Calculated properties

compound & symmetry & system & theory & remark & result \\
\hline
bare W(110) & - & C atom (in C6H13S; bonded to 2 H, C and S) of reacted HexSH (split into C6H13S (on W) and H (on W)), coverage 0.88 per nm² & r2SCAN ΔSCF on r2SCAN+rVV10 geometries & its lab check passed, but had no case like this; other products may be lower & C 1s core-electron binding energy (CEBE) from EF on a scale anchored to one measured line 284.87 eV \\
gas-phase dissociative ionization e⁻ + GaMe(PH3) → GaMe⁺ + PH3 + 2 e⁻ & - & - & CCSD(T)//ωB97X-D3(BJ) & not checked against measurements & thermochemical onset at 0 K 7.98 eV \\
rutile TiO2 with 1 Al for Ti and 1 interstitial Li in 16 formula units & - & lowest arrangement found, stress-free, space group Cm & DD-PBE0 on r2SCAN+rVV10 geometries & not checked against measurements; the rutile cell can't hold a distortion that may lower it & calculated band gap 3.23 eV \\
AlMgSi & Pnma, no. 62 & grain-boundary-free, perfectly rough surfaces (p = 0), orientationally averaged & r2SCAN + a Boltzmann size-effect model & not checked against measurements; its bulk resistivity comes from a calculation that missed its lab check & resistivity at 295 K for a film thickness of 5 nm 40.0 uOhm cm; resistivity at 295 K for a film thickness of 10 nm 29.4 uOhm cm; resistivity at 295 K for a film thickness of 20 nm 23.7 uOhm cm; resistivity at 295 K for a film thickness of 50 nm 20.2 uOhm cm \\
a-InGaZnO4 (6.9 OH/nm²) & - & C atom (in C5H8InO3; bonded to O and 2 C; one of 2 alike) of the adsorbed product of the step O-In(acac)2* + H2O → O-In(OH)(acac)* + Hacac (earlier: In(acac)3 binds at O-H and loses acac as Hacac), coverage 0.86 × 10¹⁴ cm⁻² & PBEsol ΔSCF on r2SCAN+rVV10 geometries & its lab check passed, but had no case like this; one small patch, and a learned potential made the glass; the surface is metastable, as it has a lower form; the product may have lower forms & binding energy Eb of the carbon 1s level with respect to the vacuum level of the surface without adsorbates (calibrated to one measured line) 291.64 eV \\
a random zinc-blende GaAs0.75Sb0.25 alloy & - & - & DFT-r2SCAN & - & mean Bader charge of Ga 0.67 e; mean Bader charge of Sb -0.41 e; mean Bader charge of As -0.75 e \\
hydroxylated m-ZrO2(-111) with 4.5 bridging OH/nm² & - & reaction MoCl5 → MoCl4* + Cl* at a full inhibitor layer of acetic acid (bound by AcOH + OH* → C2H3O2* + H2O; 4.5 per nm²), less one molecule per cell,, 1.33 nm² supercell, gas pressure 10 Pa & transition-state theory on HSE06-D3(BJ)//r2SCAN+rVV10 & not checked against measurements; a higher saddle may lie on the way; an unconfirmed saddle; with estimated vibrations & log10 of the first-order rate constant for reaction of the adsorbed species, in s⁻¹, at 400 °C 7.8 \\
amorphous mixed oxide of indium, gallium and zinc in the atomic proportions 1:1:2 & - & Ga atom (neighbours O at 1.88, 1.91, 1.97, 2.00 and 2.15 Å; nearest metal Zn at 2.89 Å), undefected host, quenched structure no. 3 & DFT-r2SCAN & not checked against measurements; a learned potential made the glass & initial-state Ga 1s core-level binding energy shift relative to the Ga average in the defect-free film 0.45 eV \\
CH2CCH* dissociation to CH2CC* + H* over ε-TaN(10-11) with N termination & - & - & harmonic transition-state theory on rev-vdW-DF2 & this method missed its lab check on barriers & log10(k1/s⁻¹), forward step, T = 200 °C 3.0; log10(k1/s⁻¹), forward step, T = 300 °C 4.8; log10(k1/s⁻¹), forward step, T = 400 °C 6.1; 300 °C reverse rate constant per site at unit coverages, log10(k/s⁻¹) 4.1 \\
gaseous Mg(NCO) & - & name: (isocyanato)magnesium & ωB97M-V//ωB97X-D3(BJ) & not checked against measurements & EA_adiab 1.69 eV \\
the gas-phase dissociation SiMe3(NHtBu) → SiMe2(NHtBu) + CH3 & - & - & r2SCAN-D4//ωB97X-D3(BJ) & not checked against measurements & dissociation energy at 0 K 3.54 eV \\
bare Rh(111) slab & - & C atom (bonded to 3 H and Si; C-Si 1.89 Å) of intact adsorbed SiMe3(NHSiMe3), coverage 1.01 × 10¹⁴ cm⁻² & PBEsol ΔSCF on r2SCAN+rVV10 geometries & not checked against measurements; at best metastable, as a reacted form is lower & core-level C 1s binding-energy shift (relative to C bonded to 3 H and Si in gaseous SiMe3(NHSiMe3), after adding the adsorbate-free surface's work function) -1.01 eV \\
the reactant complex of the gas-phase protolysis WH2Cp2 + HCOOH → WH(HCOO)Cp2 + H2 & - & singlet & ωB97X-D3(BJ) & - & S − S(separated reactants) at 298 K and 1 bar -151.0 J/(mol K); Hirshfeld group charge Q of the atoms originating from the first reactant 0.08 e \\
formation of In(SiH2F)F2 from InF3 and SiH2 via gas-phase insertion & - & - & ωB97M-V//ωB97X-D3(BJ) & - & ΔrH(298 K) -353.4 kJ/mol; Gibbs free energy of reaction at 100 °C and 1 bar -301.1 kJ/mol; Gibbs free energy of reaction at 200 °C and 1 bar -286.3 kJ/mol; Gibbs free energy of reaction at 300 °C and 1 bar -271.5 kJ/mol; Gibbs free energy of reaction at 400 °C and 1 bar -256.7 kJ/mol \\
YF3(010) slab & - & reaction Y* + 3 F* + Hhfac(g) → Y vacancy + YF2(hfac)(g) + HF(g) at a top Y atom (originally bonded to 8 F), surface unit cell of 1.66 nm² & ωB97M-V//r2SCAN+rVV10 & r2SCAN+rVV10 missed its lab check on which materials etch & overall reaction energy per atom removed 5.82 eV \\
amorphous HfO2 with 6.7 OH per nm² & - & reaction [C6H6N]* + Hf(MeCp)2Me2 → Me* + [C6H6N]Hf(MeCp)2Me (Hf(MeCp)2Me2 = dimethylbis(methylcyclopentadienyl)hafnium) at a full inhibitor layer of aniline (bound by aniline + OH* → C6H6N* + H2O; 4.2 per nm²), 1.19 nm² cell, gas at 10 Pa & transition-state theory on ωB97M-V//r2SCAN+rVV10 & not checked against measurements; a higher saddle may lie on the way; crowded by its periodic images; from a constrained structure, not a true saddle; one patch of a glass that a learned potential made; with estimated vibrations & log₁₀ of the net reaction rate per surface site (s⁻¹) at 150 °C, side reactions ignored -18.8; log₁₀ of the net reaction rate per surface site (s⁻¹) at 250 °C, side reactions ignored -15.8; log₁₀ of the net reaction rate per surface site (s⁻¹) at 350 °C, side reactions ignored -13.8 \\
gaseous Ru(Me-amd)2 & - & name: bis(N,N'-dimethylacetamidinato)ruthenium & ωB97X-D3(BJ) & - & Hirshfeld charge on Ru 0.33 e; Hirshfeld charge on each N,N'-dimethylacetamidinato ligand -0.16 e; Hirshfeld spin population on the Ru atom 1.75; Hirshfeld spin population on each N,N'-dimethylacetamidinato ligand 0.13 \\
otherwise H-terminated Si(001)-(2×1) & - & reaction SiH3CH3(g) → SiH2CH3* + H* (dissociative adsorption) at the two atoms of one dimer (bare Si and bare Si), surface cell area 2.36 nm² & r2SCAN+rVV10 & - & R(Si-Si) in the transition-state geometry, new bond 2.85 Å; d(H–Si) at the TS (bond formed) 1.60 Å; TS bond length of the Si–H bond that is cleaved 1.72 Å; lower bound on the TS imaginary frequency 129 cm^-1 \\
a-SiO2 (4.1 OH/nm²) & - & HfCl4 adsorbed on a full inhibitor layer of butyltrihydroxysilane (bound by Si(nBu)(OH)3 + H* → SiC4H11O2* + H2O; 2.8 per nm²), less one molecule per cell,, 1.45 nm² surface unit cell & transition-state theory on HSE06-D3(BJ)//r2SCAN+rVV10 & not checked against measurements; one patch of a glass that a learned potential made; the slab has a lower form; with estimated vibrations & Arrhenius activation energy for molecular desorption (250 °C) 1.79 eV; log10 of the molecular desorption rate constant in s⁻¹ at 150 °C -2.8; log10 of the molecular desorption rate constant in s⁻¹ at 250 °C 1.2; log10 of the molecular desorption rate constant in s⁻¹ at 350 °C 4.0 \\
gaseous ZrCl2(NEtMe) & - & name: dichloro(ethylmethylamido)zirconium & ωB97M-V//ωB97X-D3(BJ) & - & proportion of Zr 4d character in the extra electron's orbital in the optimised anion structure 62 %; proportion of Zr 5s character in the extra electron's orbital in the optimised anion structure 34 %; RMS radius of the excess-electron orbital in the relaxed anion 2.1 Å \\
[MoO3(C6H5O)]⁻(aq) & - & tetrahedral, singlet, ligand bound by 1 phenolic O; ligand, in any protonation state: phenolate & B3LYP-D4/C-PCM with no outer waters & - & bond length from Mo to the ligand's phenolic O 1.917 Å; Mo–O_oxo distance 1.737 Å \\
gaseous SnMe3(NHtBu)⁺ & - & doublet, cation of: (tert-butylamido)trimethyltin & ωB97X-D3(BJ) & - & distance from central Sn to ligand C 2.112 Å; d(Sn–N) 2.200 Å; smallest angle between two Sn–C bonds at the same Sn atom 116 degrees; largest C–Sn–C bond angle 118 degrees; minimum C-Sn-N angle 97 degrees; largest angle subtended at Sn by C and N 103 degrees \\
wurtzite GaN with Sb on 25% of the cation sites & - & stress-free, one quasi-random Ga36Sb12N48 cell, single domain & DFT-r2SCAN & the same calculation in r2SCAN+rVV10 missed its lab check; functionals disagree widely & piezoelectric charge coefficient (d33) -2.4 pm/V; effective piezoelectric coefficient d33,f of a clamped film along c -1.11 pm/V \\
clean RuAl(110) surface & - & surface Al atom (bonded to 6 Ru and 4 Al, and to Cl and Mo of the adsorbate; 0.2 Å below the adsorbate-free surface's top heavy atom) beside intact adsorbed MoO2Cl2, coverage 1.00 × 10¹⁴ cm⁻² & r2SCAN ΔSCF on r2SCAN+rVV10 geometries & its lab check passed, but had no case like this; partly dissociated, with a bond stretched by over 18%; its calibration, in a metal, may not carry over; at best metastable, as a reacted form is lower & Al 2p3/2 core-electron binding energy (CEBE) from EF on a scale anchored to one measured line 72.21 eV \\